Calculated properties

We ran HSE06 ΔSCF on r2SCAN geometries on a C atom occupying a S lattice site next to a W vacancy (CS–VW) in 2H-WS$_2$ (2H polytype, at the measured lattice, charge 0, atom: W with 5 S at 2.26 to 2.39 Å, 2.5 Å from the defect) (remark: such values missed their lab check, which had only other elements) and found that its W 4f core-level shift relative to the perfect crystal is -0.41 eV. We ran HSE06 ΔSCF on r2SCAN geometries on a W atom occupying an In lattice site next to an O self-interstitial (W$_{\mathrm{In}}$–O$_{\mathrm{i}}$) in monoclinic ZnGaInO$_4$ [P2/m, #10] (Ga and Zn ordered in rows, charge +3, on the In site with 6 O at 2.17 to 2.23 Å and the O site with 1 Ga at 1.94 Å and 3 In at 2.21 to 2.23 Å, atom: W with 7 O at 1.88 to 2.24 Å, part of the defect) (remark: such values missed their lab check, which had only other elements) and found that its W 4f core-level binding energy shift relative to substitutional W on the Ga site in charge state +3 is -0.29 eV.